{"compound": "TlCuZrS3", "space_group": "Cmcm, #63", "system": "CB electrons", "method": "r2SCAN+SOC", "remark": "The undoped crystal's own electrons and holes change the coefficient by 10 μV/K or more up to 10¹⁹ per cm³ at 900 K, and the second set's often at heavier doping and lower temperature too. Those values hang on the gap, and on giving electrons and holes the same relaxation time. r2SCAN usually makes a gap too narrow. HSE06 gives these bands a gap of 1.54 eV", "thermoelectric power at 900 K and a carrier density of 1e+18 cm⁻³ [uV/K]": -278, "thermoelectric power at 900 K and a carrier density of 1e+19 cm⁻³ [uV/K]": -512, "thermoelectric power at 900 K and a carrier density of 1e+20 cm⁻³ [uV/K]": -330, "thermoelectric power at 900 K and a carrier density of 1e+21 cm⁻³ [uV/K]": -141}
{"compound": "Dion–Jacobson rubidium lanthanum tantalate", "method": "r²SCAN", "dimensionless Fröhlich hole–phonon coupling constant": 7.77, "average LO phonon energy [meV]": 54}